Calculated properties

rev-vdW-DF2 predicts that Ru(hfac)2(CO)2 adsorbed on Ru(0001) precovered with 15.7 Zn per nm² (1.59 nm² cell, hfac: hexafluoroacetylacetonate) has a longest Ru-C bond length in the adsorbate of 1.88 angstrom, a longest C-O bond length in the adsorbate of 1.27 angstrom, a longest Ru-O bond length in the adsorbate of 2.08 angstrom, a d_max(C-C) within the adsorbate of 1.54 angstrom and an intra-adsorbate C–F bond length of 1.35 angstrom.